PBE0-D3(BJ) run on gas-phase reaction TaF5(PH3) → TaF5 + PH3 finished: Ta-P bond length to the leaving ligand in the reactant = 2.791 Å, total bond order to the leaving ligand (Wiberg-Mayer analysis) = 0.39, inverse compliance constant of the breaking bond = 63 N/m, q_Bader(leaving ligand) in the reactant = 0.16 e, vertical electronic dissociation energy (unrelaxed fragments) = 100 kJ mol⁻¹